Ca4Au3Sb [I4/mmm], neutral missing Ca atom (V(Ca)), 32-site supercell, all Δμ = 0 relative to the elemental phases by DFT-PBEsol (remark: doubtful) => formation enthalpy 2.11 eV
alpha-PbO2-type SnO2 [Pbcn], Re substituting for Sn, 1 in 8 by mBEEF => total magnetic moment per cell 3 Bohr magnetons